Relaxed structures from a DFT study of these cases:
- Cu in place of one N atom in the top plane of the N-terminated ε-TaN(10-11) surface
- Cu in place of one N atom 0.8 Å below the N-terminated ε-TaN(10-11) surface
- Cu in place of one N atom 2.4 Å below the N-terminated ε-TaN(10-11) surface
- Cu in place of one N atom 4.8 Å below the N-terminated ε-TaN(10-11) surface

They can include metastable forms, forms that only their symmetry keeps from distorting, and reference structures, such as a clean host or a free molecule. Many lattices were held, and may come from another functional. Learned potentials proposed many of the starting structures, and made any amorphous part.

A slab (1 Cu, 44 N and 45 Ta atoms), relaxed in rev-vdW-DF2 with the first 33 atoms held:
90
Lattice="9.488 0 0 -3.4012 8.8574 0 0 0 25.2" pbc="T T F"
N 0.359 2.33 5.5
N 5.551 5.282 5.5
N 1.255 8.235 5.5
Ta 6.535 0.306 6.053
Ta 2.239 3.258 6.053
Ta -2.057 6.211 6.053
Ta 0.359 0.523 6.462
N 7.238 2.316 6.462
Ta 5.551 3.475 6.462
N 2.942 5.268 6.462
Ta 1.254 6.428 6.462
N -1.355 8.221 6.462
Ta 3.671 0.74 6.87
Ta -0.625 3.692 6.87
Ta 4.566 6.645 6.87
N 3.864 2.828 7.423
N -0.433 5.78 7.423
N 4.759 8.732 7.423
N 5.551 0.68 7.949
N 1.254 3.633 7.949
N 6.446 6.585 7.949
Ta 7.431 1.608 8.502
Ta 3.134 4.561 8.502
Ta -1.162 7.513 8.502
N 2.942 0.666 8.91
Ta 1.254 1.825 8.91
N -1.355 3.619 8.91
Ta 6.446 4.778 8.91
N 3.837 6.571 8.91
Ta 2.15 7.73 8.91
Ta 4.566 2.043 9.318
Ta 0.27 4.995 9.318
Ta 5.462 7.948 9.318
N -0.429 1.18 9.876
N 4.762 4.13 9.877
N 0.467 7.083 9.879
N 6.446 1.982 10.404
N 2.146 4.932 10.406
N -2.144 7.884 10.405
Ta 4.025 5.865 10.948
Ta 8.329 2.918 10.954
Ta -0.263 8.821 10.952
Ta 6.449 0.178 11.359
N 3.84 1.973 11.37
Ta 2.154 3.128 11.364
N -0.458 4.924 11.376
Ta -2.141 6.081 11.361
N 4.73 7.877 11.359
Ta 0.28 0.398 11.767
Ta 5.465 3.351 11.776
Ta 1.164 6.301 11.78
N 0.47 2.488 12.327
N 5.657 5.439 12.317
N 1.364 8.394 12.324
N 2.162 0.331 12.853
N 7.351 3.294 12.853
N 3.042 6.237 12.851
Ta 4.048 1.27 13.423
Ta -0.259 4.218 13.435
Ta 4.918 7.165 13.397
N 9.039 0.316 13.78
Ta 7.369 1.483 13.801
N 4.744 3.279 13.817
Ta 3.05 4.426 13.814
N 0.434 6.22 13.826
Ta -1.249 7.386 13.83
Ta 1.182 1.679 14.228
Ta 6.358 4.661 14.227
Ta 2.057 7.613 14.229
N 6.513 6.737 14.719
N 5.679 0.852 14.762
N 1.36 3.777 14.776
N 3.077 1.582 15.319
N -1.252 4.568 15.349
N 3.922 7.509 15.29
Ta 5.798 8.513 15.831
Ta 4.972 2.652 15.891
Ta 0.666 5.597 15.906
Ta 8.224 2.696 16.229
Ta 3.888 5.664 16.233
Ta -0.409 8.587 16.231
N 0.461 1.6 16.28
N 5.626 4.642 16.285
N 1.325 7.6 16.274
Ta -2.27 6.091 16.536
Ta 6.387 0.151 16.564
Ta 2.098 3.058 16.57
N 6.56 2.048 17.119
N 2.244 4.972 17.125
Cu -2.205 8.166 18.065

A slab (1 Cu, 44 N and 45 Ta atoms), relaxed in rev-vdW-DF2 with the first 33 atoms held:
90
Lattice="9.488 0 0 -3.4012 8.8574 0 0 0 25.2" pbc="T T F"
N 0.359 2.33 5.5
N 5.551 5.282 5.5
N 1.255 8.235 5.5
Ta 6.535 0.306 6.053
Ta 2.239 3.258 6.053
Ta -2.057 6.211 6.053
Ta 0.359 0.523 6.462
N 7.238 2.316 6.462
Ta 5.551 3.475 6.462
N 2.942 5.268 6.462
Ta 1.254 6.428 6.462
N -1.355 8.221 6.462
Ta 3.671 0.74 6.87
Ta -0.625 3.692 6.87
Ta 4.566 6.645 6.87
N 3.864 2.828 7.423
N -0.433 5.78 7.423
N 4.759 8.732 7.423
N 5.551 0.68 7.949
N 1.254 3.633 7.949
N 6.446 6.585 7.949
Ta 7.431 1.608 8.502
Ta 3.134 4.561 8.502
Ta -1.162 7.513 8.502
N 2.942 0.666 8.91
Ta 1.254 1.825 8.91
N -1.355 3.619 8.91
Ta 6.446 4.778 8.91
N 3.837 6.571 8.91
Ta 2.15 7.73 8.91
Ta 4.566 2.043 9.318
Ta 0.27 4.995 9.318
Ta 5.462 7.948 9.318
N -0.429 1.18 9.875
N 4.762 4.13 9.876
N 0.467 7.083 9.879
N 6.445 1.984 10.404
N 2.146 4.93 10.406
N -2.144 7.885 10.404
Ta 4.025 5.863 10.947
Ta 8.329 2.92 10.955
Ta -0.262 8.821 10.952
Ta 6.448 0.178 11.357
N 3.84 1.974 11.371
Ta 2.152 3.127 11.367
N -0.456 4.923 11.377
Ta -2.139 6.082 11.361
N 4.729 7.877 11.356
Ta 0.28 0.399 11.764
Ta 5.465 3.352 11.778
Ta 1.165 6.299 11.78
N 0.469 2.487 12.33
N 5.659 5.44 12.317
N 1.365 8.391 12.323
N 3.044 6.229 12.849
N 2.162 0.332 12.852
N 7.347 3.302 12.854
Ta 4.046 1.265 13.427
Ta -0.26 4.217 13.442
Ta 4.92 7.166 13.389
N 9.032 0.322 13.773
Ta 7.362 1.489 13.796
N 4.744 3.282 13.818
Ta 3.043 4.42 13.823
N 0.442 6.213 13.825
Ta -1.239 7.385 13.816
Ta 1.178 1.681 14.233
Ta 6.357 4.672 14.237
Ta 2.064 7.605 14.226
N 6.522 6.745 14.713
N 5.68 0.848 14.763
N 1.355 3.762 14.79
N 3.081 1.579 15.32
N 3.924 7.5 15.276
N -1.259 4.597 15.36
Ta 5.778 8.509 15.814
Ta 4.978 2.659 15.887
Ta 0.684 5.583 15.912
Ta 8.194 2.719 16.224
Ta 3.883 5.66 16.237
Ta -0.364 8.566 16.216
N 0.399 1.609 16.259
N 5.625 4.66 16.295
N 1.368 7.57 16.285
Ta -2.245 6.149 16.528
Ta 6.396 0.142 16.559
Ta 2.118 3.021 16.608
N 6.547 2.043 17.12
N 2.25 4.942 17.139
Cu 1.306 0.34 17.855

A slab (1 Cu, 44 N and 45 Ta atoms), relaxed in rev-vdW-DF2 with the first 33 atoms held:
90
Lattice="9.488 0 0 -3.4012 8.8574 0 0 0 25.2" pbc="T T F"
N 0.359 2.33 5.5
N 5.551 5.282 5.5
N 1.255 8.235 5.5
Ta 6.535 0.306 6.053
Ta 2.239 3.258 6.053
Ta -2.057 6.211 6.053
Ta 0.359 0.523 6.462
N 7.238 2.316 6.462
Ta 5.551 3.475 6.462
N 2.942 5.268 6.462
Ta 1.254 6.428 6.462
N -1.355 8.221 6.462
Ta 3.671 0.74 6.87
Ta -0.625 3.692 6.87
Ta 4.566 6.645 6.87
N 3.864 2.828 7.423
N -0.433 5.78 7.423
N 4.759 8.732 7.423
N 5.551 0.68 7.949
N 1.254 3.633 7.949
N 6.446 6.585 7.949
Ta 7.431 1.608 8.502
Ta 3.134 4.561 8.502
Ta -1.162 7.513 8.502
N 2.942 0.666 8.91
Ta 1.254 1.825 8.91
N -1.355 3.619 8.91
Ta 6.446 4.778 8.91
N 3.837 6.571 8.91
Ta 2.15 7.73 8.91
Ta 4.566 2.043 9.318
Ta 0.27 4.995 9.318
Ta 5.462 7.948 9.318
N -0.429 1.18 9.875
N 4.762 4.13 9.877
N 0.467 7.083 9.879
N 6.447 1.98 10.405
N 2.146 4.932 10.406
N -2.145 7.884 10.403
Ta 4.024 5.864 10.947
Ta 8.329 2.918 10.955
Ta -0.262 8.82 10.95
Ta 6.45 0.177 11.361
N 3.84 1.973 11.37
Ta 2.155 3.13 11.367
N -0.46 4.924 11.378
Ta -2.145 6.079 11.357
N 4.731 7.875 11.358
Ta 0.281 0.398 11.764
Ta 5.465 3.348 11.776
Ta 1.162 6.301 11.781
N 0.469 2.49 12.327
N 5.654 5.434 12.316
N 1.364 8.394 12.327
N 2.165 0.335 12.844
N 7.349 3.289 12.858
N 3.041 6.239 12.855
Ta 4.046 1.269 13.423
Ta -0.262 4.216 13.441
Ta 4.917 7.163 13.396
N 9.047 0.312 13.776
Ta 7.37 1.478 13.812
N 4.738 3.277 13.822
Ta 3.043 4.427 13.812
N 0.432 6.222 13.827
Ta -1.253 7.385 13.817
Ta 1.187 1.679 14.224
Ta 6.354 4.651 14.234
Ta 2.051 7.619 14.234
N 6.511 6.727 14.717
N 5.674 0.848 14.769
N 1.357 3.781 14.773
N 3.074 1.581 15.31
N 3.92 7.509 15.271
N -1.255 4.566 15.359
Ta 5.824 8.518 15.824
Ta 4.965 2.647 15.893
Ta 0.65 5.609 15.916
Ta 8.237 2.679 16.234
Ta -0.472 8.569 16.192
N 0.515 1.575 16.313
N 5.612 4.628 16.277
Ta 3.882 5.678 16.291
N 1.283 7.617 16.265
Ta -2.286 6.081 16.532
Ta 6.408 0.119 16.587
Ta 2.084 3.079 16.563
N 6.567 2.038 17.111
N 2.215 4.979 17.14
Cu 5.043 7.418 17.977

A slab (1 Cu, 44 N and 45 Ta atoms), relaxed in rev-vdW-DF2 with the first 33 atoms held:
90
Lattice="9.488 0 0 -3.4012 8.8574 0 0 0 25.2" pbc="T T F"
N 0.359 2.33 5.5
N 5.551 5.282 5.5
N 1.255 8.235 5.5
Ta 6.535 0.306 6.053
Ta 2.239 3.258 6.053
Ta -2.057 6.211 6.053
Ta 0.359 0.523 6.462
N 7.238 2.316 6.462
Ta 5.551 3.475 6.462
N 2.942 5.268 6.462
Ta 1.254 6.428 6.462
N -1.355 8.221 6.462
Ta 3.671 0.74 6.87
Ta -0.625 3.692 6.87
Ta 4.566 6.645 6.87
N 3.864 2.828 7.423
N -0.433 5.78 7.423
N 4.759 8.732 7.423
N 5.551 0.68 7.949
N 1.254 3.633 7.949
N 6.446 6.585 7.949
Ta 7.431 1.608 8.502
Ta 3.134 4.561 8.502
Ta -1.162 7.513 8.502
N 2.942 0.666 8.91
Ta 1.254 1.825 8.91
N -1.355 3.619 8.91
Ta 6.446 4.778 8.91
N 3.837 6.571 8.91
Ta 2.15 7.73 8.91
Ta 4.566 2.043 9.318
Ta 0.27 4.995 9.318
Ta 5.462 7.948 9.318
N -0.428 1.179 9.88
N 4.761 4.133 9.873
N 0.467 7.082 9.878
N 6.45 1.979 10.399
N 2.149 4.933 10.407
N -2.15 7.885 10.407
Ta -0.268 8.816 10.949
Ta 8.333 2.917 10.951
Ta 4.03 5.871 10.955
Ta 6.452 0.177 11.361
N 3.836 1.967 11.358
Ta 2.151 3.13 11.361
N -0.459 4.928 11.371
Ta -2.148 6.08 11.363
N 4.733 7.878 11.376
Ta 0.269 0.395 11.784
Ta 5.469 3.344 11.756
Ta 1.169 6.302 11.781
N 0.47 2.491 12.329
N 5.653 5.44 12.319
N 1.368 8.388 12.321
N 7.358 3.295 12.845
N 2.143 0.332 12.852
N 3.055 6.238 12.86
Ta 4.027 1.25 13.394
Ta -0.263 4.228 13.43
Ta 4.928 7.164 13.445
N 4.743 3.231 13.739
N 9.031 0.32 13.833
Ta 7.351 1.486 13.811
Ta 3.092 4.425 13.808
N 0.435 6.238 13.813
Ta -1.262 7.383 13.823
Ta 1.156 1.711 14.24
Ta 6.345 4.636 14.212
Ta 2.071 7.6 14.239
N 5.657 0.823 14.742
N 1.379 3.813 14.757
N 6.519 6.717 14.802
N 3.035 1.618 15.297
N -1.259 4.599 15.303
N 3.947 7.476 15.375
Ta 4.921 2.62 15.793
Ta 0.687 5.632 15.886
Ta 5.846 8.571 15.915
Ta 4.033 5.574 16.234
Ta -0.422 8.627 16.222
N 0.42 1.723 16.289
Ta 8.16 2.774 16.266
N 1.325 7.615 16.286
Ta 2.102 3.14 16.545
Ta 6.359 0.176 16.559
Ta -2.161 6.064 16.61
N 6.452 2.104 17.135
N 2.317 5.063 17.061
N -2.06 7.97 17.149
Cu 6.002 4.119 17.644

A slab (1 Cu, 44 N and 45 Ta atoms), relaxed in rev-vdW-DF2 with the first 33 atoms held:
90
Lattice="9.488 0 0 -3.4012 8.8574 0 0 0 25.2" pbc="T T F"
N 0.359 2.33 5.5
N 5.551 5.282 5.5
N 1.255 8.235 5.5
Ta 6.535 0.306 6.053
Ta 2.239 3.258 6.053
Ta -2.057 6.211 6.053
Ta 0.359 0.523 6.462
N 7.238 2.316 6.462
Ta 5.551 3.475 6.462
N 2.942 5.268 6.462
Ta 1.254 6.428 6.462
N -1.355 8.221 6.462
Ta 3.671 0.74 6.87
Ta -0.625 3.692 6.87
Ta 4.566 6.645 6.87
N 3.864 2.828 7.423
N -0.433 5.78 7.423
N 4.759 8.732 7.423
N 5.551 0.68 7.949
N 1.254 3.633 7.949
N 6.446 6.585 7.949
Ta 7.431 1.608 8.502
Ta 3.134 4.561 8.502
Ta -1.162 7.513 8.502
N 2.942 0.666 8.91
Ta 1.254 1.825 8.91
N -1.355 3.619 8.91
Ta 6.446 4.778 8.91
N 3.837 6.571 8.91
Ta 2.15 7.73 8.91
Ta 4.566 2.043 9.318
Ta 0.27 4.995 9.318
Ta 5.462 7.948 9.318
N -0.428 1.18 9.881
N 4.767 4.131 9.879
N 0.468 7.08 9.871
N 6.446 1.98 10.407
N 2.153 4.92 10.401
N -2.153 7.885 10.403
Ta -0.258 8.832 10.932
Ta 8.326 2.914 10.959
Ta 4.039 5.861 10.958
Ta 6.447 0.175 11.361
N 3.844 1.981 11.359
Ta 2.15 3.122 11.364
N -0.461 4.916 11.375
Ta -2.151 6.076 11.374
N 4.729 7.876 11.359
Ta 0.255 0.398 11.787
Ta 5.466 3.353 11.788
Ta 1.182 6.289 11.76
N 0.465 2.489 12.336
N 1.355 8.386 12.308
N 5.649 5.428 12.354
N 2.15 0.404 12.797
N 3.041 6.231 12.843
N 7.353 3.275 12.86
Ta 4.023 1.264 13.413
Ta 4.893 7.202 13.422
Ta -0.266 4.197 13.454
Ta -1.083 7.423 13.601
Ta 7.314 1.48 13.834
N 4.745 3.246 13.825
Ta 3.081 4.428 13.814
N 0.484 6.169 13.798
N 8.985 0.345 13.86
Ta 2.026 7.599 14.219
Ta 1.135 1.677 14.261
Ta 6.404 4.586 14.285
N 5.614 0.816 14.777
N 1.391 3.778 14.764
Cu 6.714 6.881 15.071
N 2.997 1.534 15.322
N 3.858 7.536 15.296
N -1.204 4.464 15.422
Ta 4.899 2.596 15.908
Ta 0.685 5.561 15.916
Ta 5.624 8.704 16.036
Ta 3.988 5.666 16.185
Ta -0.617 8.46 16.16
Ta 8.1 2.638 16.334
N 1.21 7.575 16.261
N 0.444 1.716 16.384
N 5.658 4.49 16.357
Ta 6.261 0.09 16.604
Ta 2.11 3.084 16.569
Ta -2.164 5.694 16.935
N 2.298 5.005 17.08
N -2.223 7.721 17.142
N 6.399 1.965 17.189

A slab (1 Cu, 44 N and 45 Ta atoms), relaxed in rev-vdW-DF2 with the first 33 atoms held:
90
Lattice="9.488 0 0 -3.4012 8.8574 0 0 0 25.2" pbc="T T F"
N 0.359 2.33 5.5
N 5.551 5.282 5.5
N 1.255 8.235 5.5
Ta 6.535 0.306 6.053
Ta 2.239 3.258 6.053
Ta -2.057 6.211 6.053
Ta 0.359 0.523 6.462
N 7.238 2.316 6.462
Ta 5.551 3.475 6.462
N 2.942 5.268 6.462
Ta 1.254 6.428 6.462
N -1.355 8.221 6.462
Ta 3.671 0.74 6.87
Ta -0.625 3.692 6.87
Ta 4.566 6.645 6.87
N 3.864 2.828 7.423
N -0.433 5.78 7.423
N 4.759 8.732 7.423
N 5.551 0.68 7.949
N 1.254 3.633 7.949
N 6.446 6.585 7.949
Ta 7.431 1.608 8.502
Ta 3.134 4.561 8.502
Ta -1.162 7.513 8.502
N 2.942 0.666 8.91
Ta 1.254 1.825 8.91
N -1.355 3.619 8.91
Ta 6.446 4.778 8.91
N 3.837 6.571 8.91
Ta 2.15 7.73 8.91
Ta 4.566 2.043 9.318
Ta 0.27 4.995 9.318
Ta 5.462 7.948 9.318
N -0.443 1.161 9.886
N 4.758 4.129 9.89
N 0.472 7.09 9.881
N 6.43 1.972 10.397
N 2.156 5 10.369
N -2.134 7.86 10.385
Ta 8.258 2.985 10.923
Ta 4.027 5.868 10.96
Ta -0.261 8.803 10.972
Ta 2.333 3.186 11.218
Ta 6.465 0.177 11.373
N 3.896 1.925 11.382
N -0.49 4.971 11.377
Ta -2.17 6.085 11.375
N 4.715 7.839 11.381
Ta 0.311 0.25 11.822
Ta 5.46 3.341 11.799
Ta 1.152 6.308 11.798
N 1.386 8.39 12.339
Cu 0.554 2.52 12.437
N 5.631 5.427 12.353
N 2.192 0.262 12.914
N 7.316 3.334 12.873
N 3.022 6.208 12.881
Ta 4.043 1.24 13.462
Ta -0.374 4.36 13.519
Ta 4.903 7.131 13.465
Ta 7.437 1.488 13.804
N 4.693 3.253 13.849
Ta 2.976 4.376 13.833
N 9.071 0.222 13.877
N 0.464 6.255 13.877
Ta -1.245 7.349 13.883
Ta 6.3 4.638 14.278
Ta 2.058 7.605 14.258
Ta 1.221 1.518 14.437
N 5.709 0.846 14.765
N 6.524 6.708 14.829
N 1.303 3.755 14.863
N 3.913 7.475 15.334
N 3.106 1.566 15.421
N -1.299 4.547 15.424
Ta 4.953 2.631 15.933
Ta 0.657 5.598 15.966
Ta 5.81 8.5 15.981
Ta 8.206 2.659 16.268
N 5.578 4.62 16.335
Ta 3.853 5.645 16.275
N 1.334 7.595 16.337
Ta -0.448 8.559 16.322
N 0.459 1.629 16.468
Ta 6.377 0.129 16.579
Ta 2.074 3.083 16.635
Ta -2.264 6.009 16.631
N 6.541 2.031 17.146
N 2.203 4.986 17.194
N -2.11 7.891 17.22
